Relaxed structures from a DFT study of these cases:
- tetrakis(dimethylamido)hafnium adsorbed on a full inhibitor layer of 1-hexene (bound by BuCHCH2 → C6H11* + ½ H2; 4.4 per nm²) on bare Ru(0001)
- the reaction Hf(NMe2)4 → C8H23HfN4* + H* (by C-H scission; Hf(NMe2)4 = tetrakis(dimethylamido)hafnium) at a full inhibitor layer of 1-hexene (bound by BuCHCH2 → C6H11* + ½ H2; 4.4 per nm²) on bare Ru(0001)
- the reaction Hf(NMe2)4 → Hf(NMe2)3* + NMe2* (Hf(NMe2)4 = tetrakis(dimethylamido)hafnium) at a full inhibitor layer of 1-hexene (bound by BuCHCH2 → C6H11* + ½ H2; 4.4 per nm²) on bare Ru(0001)
- tetrakis(dimethylamido)hafnium adsorbed on a full inhibitor layer of 1-hexene (bound by BuCHCH2 → C6H11* + ½ H2; 4.4 per nm²), less one molecule per cell, on bare Ru(0001)
- the reaction Hf(NMe2)4 → C8H23HfN4* + H* (by C-H scission; Hf(NMe2)4 = tetrakis(dimethylamido)hafnium) at a full inhibitor layer of 1-hexene (bound by BuCHCH2 → C6H11* + ½ H2; 4.4 per nm²), less one molecule per cell, on bare Ru(0001)
- the reaction Hf(NMe2)4 → Hf(NMe2)3* + NMe2* (Hf(NMe2)4 = tetrakis(dimethylamido)hafnium) at a full inhibitor layer of 1-hexene (bound by BuCHCH2 → C6H11* + ½ H2; 4.4 per nm²), less one molecule per cell, on bare Ru(0001)

They can include metastable forms and reference structures, such as a clean host or a free molecule. Learned potentials proposed many of the starting structures, and made any amorphous part.

A slab (C50H101HfN4Ru100), relaxed in r2SCAN+rVV10 with the first 50 atoms held:
256
Lattice="13.485 0 0 -6.7425 11.6784 0 0 0 32.5" pbc="T T F"
Ru 0 1.557 6
Ru 2.697 1.557 6
Ru 5.394 1.557 6
Ru 8.091 1.557 6
Ru 10.788 1.557 6
Ru -1.349 3.893 6
Ru 1.348 3.893 6
Ru 4.045 3.893 6
Ru 6.742 3.893 6
Ru 9.439 3.893 6
Ru -2.697 6.229 6
Ru 0 6.229 6
Ru 2.697 6.229 6
Ru 5.394 6.229 6
Ru 8.091 6.229 6
Ru -4.046 8.564 6
Ru -1.349 8.564 6
Ru 1.348 8.564 6
Ru 4.045 8.564 6
Ru 6.742 8.564 6
Ru -5.394 10.9 6
Ru -2.697 10.9 6
Ru 0 10.9 6
Ru 2.697 10.9 6
Ru 5.394 10.9 6
Ru 1.348 0.779 8.126
Ru 4.045 0.779 8.126
Ru 6.742 0.779 8.126
Ru 9.439 0.779 8.126
Ru 12.136 0.779 8.126
Ru 0 3.114 8.126
Ru 2.697 3.114 8.126
Ru 5.394 3.114 8.126
Ru 8.091 3.114 8.126
Ru 10.788 3.114 8.126
Ru -1.349 5.45 8.126
Ru 1.348 5.45 8.126
Ru 4.045 5.45 8.126
Ru 6.742 5.45 8.126
Ru 9.439 5.45 8.126
Ru -2.697 7.786 8.126
Ru 0 7.786 8.126
Ru 2.697 7.786 8.126
Ru 5.394 7.786 8.126
Ru 8.091 7.786 8.126
Ru -4.046 10.121 8.126
Ru -1.349 10.121 8.126
Ru 1.348 10.121 8.126
Ru 4.045 10.121 8.126
Ru 6.742 10.121 8.126
Ru 2.71 1.551 10.205
Ru 5.385 1.55 10.221
Ru -1.35 3.865 10.238
Ru 1.331 3.89 10.23
Ru 6.731 3.888 10.243
Ru 9.457 3.888 10.209
Ru -2.713 6.237 10.215
Ru 0.012 6.237 10.246
Ru 2.704 6.229 10.179
Ru 5.386 6.235 10.235
Ru -4.039 8.577 10.21
Ru -5.388 10.911 10.228
Ru -2.708 10.917 10.234
Ru 8.088 1.542 10.268
Ru -0.002 1.558 10.276
Ru 10.785 1.565 10.27
Ru 4.054 3.892 10.253
Ru 8.117 6.255 10.256
Ru -1.361 8.547 10.27
Ru 1.357 8.548 10.288
Ru 4.031 8.553 10.262
Ru 6.748 8.561 10.256
Ru 0.009 10.905 10.264
Ru 2.696 10.9 10.254
Ru 5.38 10.907 10.261
Ru 6.763 0.787 12.329
Ru 9.42 0.769 12.304
Ru -0.004 3.15 12.306
Ru 2.642 3.076 12.251
Ru 5.386 3.144 12.34
Ru 8.124 3.145 12.275
Ru 1.331 5.419 12.315
Ru 4.045 5.429 12.285
Ru -1.355 5.468 12.276
Ru 6.743 5.463 12.273
Ru 9.453 5.461 12.281
Ru -0.037 7.755 12.336
Ru 8.05 7.765 12.345
Ru -1.344 10.121 12.292
Ru 4.019 10.122 12.321
Ru 6.756 10.137 12.283
Ru 1.354 0.769 12.358
Ru 4.007 0.793 12.369
Ru 10.722 3.167 12.414
Ru 5.444 7.785 12.378
Ru -4.022 10.13 12.366
Ru 1.346 10.103 12.391
Ru 12.126 0.762 12.458
Ru -2.654 7.824 12.521
Ru 2.699 7.799 12.495
H 12.064 2.439 13.348
C 2.691 6.162 13.728
C 5.283 1.573 13.763
C -2.753 9.375 13.848
C -6.559 11.676 13.83
C 6.861 7.09 13.864
C 2.64 9.227 13.902
H 8.326 3.655 13.966
H 3.735 5.609 14.019
C -1.502 6.853 13.967
H 6.257 0.989 14.107
C 9.508 3.886 14.084
H -1.474 5.666 14.079
H 6.853 5.96 14.136
H -1.744 9.919 14.125
H 6.981 10.521 14.072
H 9.488 5.04 14.166
H 3.597 9.798 14.207
C 5.139 2.779 14.517
H 2.319 3.534 14.536
C 1.639 5.572 14.481
C 5.937 7.766 14.681
C 1.526 9.65 14.651
C -3.789 9.862 14.664
C 12.853 0.574 14.801
H 4.122 3.051 14.78
H 0.747 8.919 14.848
H 0.912 6.258 14.895
H 6.117 8.823 14.86
H -4.613 9.186 14.883
H 10.418 1.529 14.953
H -0.462 1.623 15.023
H 8.66 1.666 15.081
H 7.141 2.932 15.244
H 0.732 3.787 15.189
C 1.735 4.234 15.163
C -1.186 7.306 15.216
H 6.235 4.427 15.294
H 0.78 11.526 15.314
H -2.731 11.593 15.329
H 2.279 0.063 15.386
N 9.706 3.457 15.426
H -1.273 8.371 15.413
H 2.524 11.349 15.364
C 9.607 2.016 15.511
C 6.157 3.35 15.469
H 4.921 6.059 15.474
H 5.018 10.555 15.532
H 8.811 6.512 15.643
C 1.585 10.83 15.571
C -3.644 11.043 15.586
C 5.079 7.111 15.728
H 4.088 7.582 15.735
C 5.478 11.47 15.917
H -0.598 5.461 16.125
H -1.273 3.059 16.309
H -3.475 7.615 16.307
H 11.423 0.375 16.382
C -0.928 6.463 16.42
H 3.326 4.663 16.547
H 5.638 0.993 16.572
H 9.643 1.673 16.558
C 2.319 4.234 16.57
C 9.113 7.035 16.557
H 7.083 10.242 16.654
H 3.176 2.258 16.772
H 8.316 7.753 16.792
H 1.446 2.292 16.879
C 5.837 3.097 16.938
H -1.896 6.306 16.925
C 6.518 11.118 16.992
H 0.51 0.25 17.066
H 4.802 3.37 17.147
H 1.043 7.064 17.058
C 5.686 7.196 17.133
C 1.489 10.533 17.064
C -3.655 10.702 17.082
C 2.344 2.835 17.189
H 1.732 4.907 17.205
H 6.617 6.62 17.166
H -2.271 9.063 17.187
H 3.535 9.892 17.17
H 7.176 1.485 17.252
C 6.098 1.652 17.318
H 5.958 8.238 17.345
H 2.381 8.596 17.338
H -4.505 10.052 17.306
H 0.507 10.107 17.297
C -0.974 3.037 17.361
Hf 9.696 4.143 17.397
H -1.523 10.635 17.353
H -0.06 3.631 17.455
C 0.023 7.061 17.456
H -0.711 2.001 17.624
H 6.46 3.745 17.563
H -0.242 8.109 17.634
C 2.575 9.632 17.626
C -2.402 10.05 17.641
H 1.527 11.49 17.595
H -3.84 11.631 17.636
N 9.335 6.114 17.652
H 4.635 5.603 18.129
H 3.762 7.12 18.092
N -2.03 3.539 18.204
C 4.758 6.687 18.231
H 5.218 10.032 18.323
C 5.925 10.863 18.37
H 0.181 5.239 18.558
H 12.077 0.061 18.668
H 4.508 1.188 18.703
C 5.593 1.284 18.701
C 2.422 2.875 18.708
H 9.64 1.448 18.818
C -0.024 6.29 18.768
H -2.961 7.418 18.809
N 8.615 3.282 18.911
C -3.853 6.789 18.893
H 6.013 0.337 19.045
H 3.327 3.387 19.047
H 2.423 1.874 19.147
H 1.567 3.415 19.124
C 2.658 9.766 19.141
H -1.046 6.312 19.159
H 8.796 7.436 19.203
H 7.528 9.655 19.189
C -2.466 9.912 19.158
H 5.853 2.046 19.435
C 8.908 1.966 19.444
H 7.602 5.043 19.418
C 6.98 10.571 19.428
H 3.046 10.749 19.419
H 8.018 1.331 19.517
H 1.974 6.781 19.455
H -3.359 9.366 19.462
H -5.775 11.381 19.493
C -1.704 3.402 19.605
C 5.273 7.014 19.626
H 3.298 9.011 19.599
H -1.596 9.384 19.56
H 1.665 9.674 19.588
H -2.514 10.889 19.639
H 9.807 6.069 19.699
C 7.805 4.055 19.831
H 6.263 6.584 19.792
C 0.946 6.783 19.828
H 5.364 8.094 19.767
H 11.959 2.348 19.871
H -0.795 3.955 19.875
H 6.835 3.585 20.041
H 0.711 7.801 20.141
H 10.967 3.774 20.23
H 4.61 6.628 20.404
H 6.53 10.44 20.415
H 9.339 2.033 20.455
H 0.913 6.148 20.717
H 8.31 4.184 20.803

A slab (C42H77Ru100), relaxed in r2SCAN+rVV10 with the first 50 atoms held:
219
Lattice="13.485 0 0 -6.7425 11.6784 0 0 0 27.5" pbc="T T F"
Ru 0 1.557 6
Ru 2.697 1.557 6
Ru 5.394 1.557 6
Ru 8.091 1.557 6
Ru 10.788 1.557 6
Ru -1.349 3.893 6
Ru 1.348 3.893 6
Ru 4.045 3.893 6
Ru 6.742 3.893 6
Ru 9.439 3.893 6
Ru -2.697 6.229 6
Ru 0 6.229 6
Ru 2.697 6.229 6
Ru 5.394 6.229 6
Ru 8.091 6.229 6
Ru -4.046 8.564 6
Ru -1.349 8.564 6
Ru 1.348 8.564 6
Ru 4.045 8.564 6
Ru 6.742 8.564 6
Ru -5.394 10.9 6
Ru -2.697 10.9 6
Ru 0 10.9 6
Ru 2.697 10.9 6
Ru 5.394 10.9 6
Ru 1.348 0.779 8.126
Ru 4.045 0.779 8.126
Ru 6.742 0.779 8.126
Ru 9.439 0.779 8.126
Ru 12.136 0.779 8.126
Ru 0 3.114 8.126
Ru 2.697 3.114 8.126
Ru 5.394 3.114 8.126
Ru 8.091 3.114 8.126
Ru 10.788 3.114 8.126
Ru -1.349 5.45 8.126
Ru 1.348 5.45 8.126
Ru 4.045 5.45 8.126
Ru 6.742 5.45 8.126
Ru 9.439 5.45 8.126
Ru -2.697 7.786 8.126
Ru 0 7.786 8.126
Ru 2.697 7.786 8.126
Ru 5.394 7.786 8.126
Ru 8.091 7.786 8.126
Ru -4.046 10.121 8.126
Ru -1.349 10.121 8.126
Ru 1.348 10.121 8.126
Ru 4.045 10.121 8.126
Ru 6.742 10.121 8.126
Ru 2.709 1.557 10.207
Ru 5.386 1.556 10.227
Ru 10.776 1.552 10.246
Ru -1.349 3.88 10.239
Ru 6.735 3.889 10.25
Ru -2.713 6.229 10.212
Ru 2.7 6.229 10.194
Ru 5.392 6.236 10.237
Ru -4.031 8.576 10.2
Ru -5.401 10.914 10.236
Ru -2.702 10.916 10.232
Ru 2.698 10.905 10.237
Ru 5.393 10.9 10.236
Ru -0.005 1.55 10.256
Ru 8.084 1.551 10.264
Ru 1.331 3.901 10.26
Ru 4.059 3.895 10.267
Ru 9.44 3.892 10.251
Ru 0.015 6.231 10.263
Ru 8.12 6.242 10.256
Ru -1.359 8.543 10.275
Ru 1.355 8.548 10.289
Ru 4.034 8.548 10.258
Ru 6.747 8.569 10.261
Ru 0.004 10.902 10.262
Ru 1.365 0.762 12.348
Ru 6.763 0.782 12.32
Ru 9.429 0.816 12.298
Ru -0.011 3.108 12.307
Ru 2.672 3.1 12.267
Ru 8.134 3.138 12.288
Ru 10.742 3.114 12.28
Ru 4.057 5.438 12.304
Ru 6.78 5.447 12.302
Ru 9.437 5.419 12.291
Ru -1.39 5.456 12.31
Ru 8.08 7.753 12.314
Ru -4.053 10.127 12.349
Ru -1.355 10.117 12.301
Ru 4.048 10.131 12.312
Ru 6.733 10.155 12.278
Ru 3.994 0.795 12.367
Ru 12.159 0.815 12.39
Ru 5.408 3.139 12.362
Ru 1.354 5.433 12.37
Ru -0.036 7.756 12.352
Ru 5.463 7.806 12.378
Ru 1.351 10.125 12.378
Ru -2.66 7.817 12.509
Ru 2.704 7.836 12.505
C 5.277 1.538 13.762
C 2.732 6.227 13.754
C -2.811 9.359 13.839
C 6.93 7.144 13.856
C 2.688 9.314 13.877
C 0.146 0.55 13.972
H 3.788 5.699 14.048
C -1.513 6.853 13.958
H 6.21 0.869 14.073
H -1.519 5.656 14.09
H -0.14 2.697 14.219
H 6.905 6.051 14.209
H -1.824 9.903 14.154
H 3.688 9.869 14.152
C -0.675 1.687 14.264
C 5.28 2.722 14.556
C 1.705 5.676 14.559
C 6.035 7.932 14.606
C -3.904 9.825 14.602
C 1.619 9.85 14.627
H 6.266 8.995 14.716
H 6.827 11.368 14.657
H 2.42 3.665 14.834
H -4.698 9.11 14.817
H 4.315 3.097 14.892
H 0.968 6.382 14.928
H 0.821 9.17 14.92
H 7.331 2.548 15.121
H 2.648 11.647 15.125
H 11.006 2.412 15.192
C -1.234 7.314 15.212
H 2.239 0.09 15.284
H 7.658 0.069 15.277
C 11.822 1.712 15.412
H 6.663 4.147 15.357
C 1.886 4.443 15.404
H -1.321 8.38 15.401
H 11.367 0.718 15.475
C 6.432 3.081 15.461
C 1.766 11.088 15.467
H -2.802 11.432 15.46
H 0.901 4.012 15.607
H 5.179 6.269 15.609
C -3.796 10.981 15.562
C 5.251 7.355 15.747
H 4.225 7.739 15.759
H -0.623 5.493 16.162
C -1.023 6.477 16.431
H 3.649 4.941 16.55
H 6.354 0.655 16.703
H -0.665 3.101 16.724
C 2.596 4.697 16.736
H 4.707 1.214 16.822
C -1.029 2.067 16.754
H -0.147 1.434 16.92
C 6.166 2.785 16.943
H -2.017 6.278 16.864
H -3.12 8.632 16.89
H 3.957 10.363 16.946
H 7.009 7.403 16.991
H 2.915 8.957 17.002
C -4.048 10.563 17.012
C 1.856 10.829 16.972
H 0.842 7.325 17.117
C 5.943 7.651 17.081
H -5.068 10.165 17.103
C 5.709 1.361 17.234
H 2.166 5.588 17.209
H 3.004 2.649 17.263
H 5.408 3.483 17.318
H 5.896 8.729 17.286
H 0.926 10.358 17.319
H -2.04 9.921 17.387
C 3.037 9.97 17.401
H 8.655 0.12 17.483
H 7.083 2.999 17.507
C -0.167 7.139 17.506
C -3.057 9.526 17.52
H 10.596 2.524 17.73
C 2.491 3.516 17.695
H -0.587 8.124 17.741
H -4.007 11.454 17.652
H 1.439 3.225 17.782
C 11.488 1.914 17.92
H 11.143 0.874 17.96
H 5.41 5.806 18.027
C 5.349 6.876 18.249
H 4.28 7.105 18.335
H 0.306 5.313 18.534
C 5.713 1.033 18.72
C -0.091 6.305 18.777
H 5.342 0.023 18.91
C 3.18 9.922 18.915
H 4.103 4.071 19.05
C -3.284 9.146 18.976
H 6.724 1.098 19.131
C 3.04 3.821 19.082
H -4.282 8.723 19.115
H -1.053 3.349 19.242
H -1.108 6.137 19.153
H 4.01 9.286 19.229
H 5.084 1.731 19.279
C 12.113 2.304 19.252
H -2.558 8.405 19.32
H 3.353 10.922 19.323
H 2.27 9.534 19.377
H -0.49 1.693 19.463
H 2.52 4.674 19.525
H 7.112 6.882 19.504
H 1.789 7.092 19.515
C 6.058 7.164 19.565
H -3.204 10.02 19.629
H 2.919 2.971 19.756
H 6.019 8.228 19.812
C 0.76 6.951 19.859
H 11.413 2.178 20.08
H 0.367 7.935 20.129
H 5.613 6.611 20.394
H 0.791 6.344 20.765

A slab (C44H90HfN4Ru100), relaxed in r2SCAN+rVV10 with the first 50 atoms held:
239
Lattice="13.485 0 0 -6.7425 11.6784 0 0 0 30" pbc="T T F"
Ru 0 1.557 6
Ru 2.697 1.557 6
Ru 5.394 1.557 6
Ru 8.091 1.557 6
Ru 10.788 1.557 6
Ru -1.349 3.893 6
Ru 1.348 3.893 6
Ru 4.045 3.893 6
Ru 6.742 3.893 6
Ru 9.439 3.893 6
Ru -2.697 6.229 6
Ru 0 6.229 6
Ru 2.697 6.229 6
Ru 5.394 6.229 6
Ru 8.091 6.229 6
Ru -4.046 8.564 6
Ru -1.349 8.564 6
Ru 1.348 8.564 6
Ru 4.045 8.564 6
Ru 6.742 8.564 6
Ru -5.394 10.9 6
Ru -2.697 10.9 6
Ru 0 10.9 6
Ru 2.697 10.9 6
Ru 5.394 10.9 6
Ru 1.348 0.779 8.126
Ru 4.045 0.779 8.126
Ru 6.742 0.779 8.126
Ru 9.439 0.779 8.126
Ru 12.136 0.779 8.126
Ru 0 3.114 8.126
Ru 2.697 3.114 8.126
Ru 5.394 3.114 8.126
Ru 8.091 3.114 8.126
Ru 10.788 3.114 8.126
Ru -1.349 5.45 8.126
Ru 1.348 5.45 8.126
Ru 4.045 5.45 8.126
Ru 6.742 5.45 8.126
Ru 9.439 5.45 8.126
Ru -2.697 7.786 8.126
Ru 0 7.786 8.126
Ru 2.697 7.786 8.126
Ru 5.394 7.786 8.126
Ru 8.091 7.786 8.126
Ru -4.046 10.121 8.126
Ru -1.349 10.121 8.126
Ru 1.348 10.121 8.126
Ru 4.045 10.121 8.126
Ru 6.742 10.121 8.126
Ru 2.709 1.552 10.215
Ru 5.381 1.554 10.228
Ru 10.774 1.556 10.245
Ru -1.351 3.89 10.244
Ru 1.336 3.893 10.249
Ru 6.742 3.899 10.232
Ru -2.702 6.222 10.187
Ru 2.702 6.221 10.186
Ru -1.354 8.551 10.243
Ru 4.04 8.552 10.248
Ru -5.398 10.913 10.245
Ru -2.707 10.918 10.237
Ru 2.702 10.907 10.227
Ru 8.082 1.548 10.268
Ru 0.003 1.55 10.266
Ru 4.052 3.9 10.272
Ru 9.432 3.903 10.26
Ru 0.01 6.233 10.269
Ru 5.394 6.23 10.255
Ru 8.105 6.227 10.284
Ru -4.041 8.556 10.258
Ru 1.366 8.563 10.264
Ru 6.741 8.578 10.263
Ru 0.005 10.912 10.254
Ru 5.394 10.899 10.254
Ru 6.766 0.789 12.328
Ru 9.425 0.815 12.295
Ru 0.004 3.14 12.289
Ru 2.647 3.087 12.272
Ru 8.118 3.125 12.298
Ru 10.756 3.084 12.284
Ru -1.352 5.426 12.314
Ru 4.065 5.449 12.333
Ru 6.729 5.465 12.3
Ru 0.01 7.79 12.285
Ru 5.459 7.78 12.299
Ru 8.027 7.783 12.299
Ru -1.35 10.099 12.285
Ru 4.033 10.106 12.312
Ru 6.717 10.123 12.327
Ru 1.337 0.766 12.391
Ru 3.995 0.793 12.382
Ru 12.14 0.831 12.358
Ru 5.407 3.146 12.351
Ru 1.323 5.431 12.366
Ru 9.403 5.432 12.405
Ru -4.032 10.125 12.38
Ru 1.335 10.109 12.38
Ru -2.688 7.849 12.453
Ru 2.719 7.819 12.465
C -2.702 6.296 13.745
C 5.297 1.548 13.765
C 2.679 6.236 13.769
C 0.05 0.193 13.887
C 2.58 9.218 13.9
C -2.733 9.292 13.868
H 6.255 0.923 14.098
H 3.694 5.71 14.117
H -1.654 5.785 14.061
H -1.771 9.861 14.178
H 3.463 9.76 14.343
H 6.711 10.8 14.272
C 12.624 1.1 14.508
C 5.235 2.754 14.526
C 1.574 5.767 14.535
C 1.33 9.495 14.512
C 9.778 5.809 14.616
H 0.631 8.649 14.59
C -3.844 9.723 14.621
H -0.482 2.114 14.68
H 4.247 3.083 14.847
H -4.621 8.981 14.812
H 2.164 3.734 14.907
H 0.858 6.519 14.874
H 9.013 6.514 14.944
H 7.299 2.76 15.097
H 10.735 3.966 15.146
H 4.358 11.421 15.143
H 10.655 1.431 15.197
H 6.494 4.311 15.254
C 11.476 0.734 15.416
C 6.357 3.234 15.413
C 1.634 4.55 15.421
H -2.962 11.511 15.37
H 1.896 11.284 15.527
H 0.61 4.184 15.577
C 10.156 4.763 15.635
H 6.92 8.263 15.55
C 1.164 10.475 15.635
C -3.762 10.814 15.649
H 0.177 10.942 15.568
H -4.687 11.401 15.647
H 9.265 4.289 16.063
H 5.452 9.07 16.088
H -1.67 5.984 16.269
H -2.271 8.598 16.435
C 6.466 8.78 16.413
H 6.169 6.126 16.51
H 2.807 8.326 16.509
H 5.376 0.964 16.628
H 3.341 5.093 16.618
H 7.038 9.693 16.596
C -2.478 5.407 16.74
C 2.291 4.814 16.775
C 11.755 0.778 16.922
C 6.099 2.972 16.9
H -1.39 10.046 16.882
H 7.078 1.073 17.034
H 4.663 6.937 16.975
C 1.299 9.784 16.997
H -1.228 3.716 17.131
H 0.514 9.024 17.084
H 3.456 9.833 17.122
C -3.514 10.241 17.052
H 12.463 1.581 17.156
H 5.139 3.424 17.179
H 1.816 5.684 17.248
C -2.241 9.416 17.163
H 5.497 11.523 17.224
C 6.093 1.494 17.266
H 2.744 2.767 17.261
H -3.084 6.138 17.29
C 5.69 6.72 17.305
C 2.641 9.111 17.256
H 9.736 0.225 17.421
H 10.027 1.944 17.406
H -4.367 9.621 17.354
H 6.864 3.487 17.494
N 6.436 7.933 17.583
C 10.465 0.987 17.712
C 2.212 3.615 17.713
C -1.858 4.407 17.704
H 1.165 3.301 17.804
H 1.098 10.515 17.791
H -3.472 11.073 17.767
H 10.841 3.793 18.156
H 8.179 5.42 18.199
H 5.62 6.078 18.193
H -0.229 5.674 18.367
H -1.135 8.206 18.595
C -2.022 8.842 18.556
C 5.755 1.245 18.729
C 2.702 8.522 18.657
H -5.72 11.557 18.698
C -1.034 5.071 18.797
H 1.946 7.741 18.786
H 3.682 8.095 18.88
H -2.881 8.238 18.867
H 6.302 10.592 18.912
H 5.785 0.18 18.971
H 4.753 1.613 18.966
H 3.831 4.208 19.033
C 2.778 3.917 19.093
C 10.652 0.956 19.221
H 9.505 5.038 19.308
C 8.439 5.297 19.253
H -1.895 9.635 19.297
H 6.459 1.759 19.389
H -1.653 5.739 19.403
H 2.502 9.294 19.406
C -6.289 10.968 19.435
H 11.411 1.677 19.54
H -0.58 4.336 19.465
Hf 7.039 8.129 19.532
H 7.879 4.432 19.647
H 2.238 4.746 19.559
H 4.23 11.645 19.558
H 9.723 1.195 19.743
H 2.709 3.054 19.759
N 8.153 6.502 19.992
N -5.524 9.871 19.984
H -3.717 10.944 20.183
H -6.651 11.658 20.213
H 5.275 5.889 20.562
H 3.738 6.726 20.843
N 5.46 7.967 20.831
C -4.402 10.316 20.771
C 4.806 6.709 21.115
H -3.832 9.463 21.143
C 8.561 6.399 21.38
H 3.81 9.166 21.403
H 5.379 9.99 21.396
H 9.651 6.286 21.478
C 4.884 9.04 21.611
H -4.729 10.915 21.634
H 8.09 5.54 21.881
H 8.271 7.298 21.937
H 4.862 6.456 22.186
H 4.981 8.853 22.693
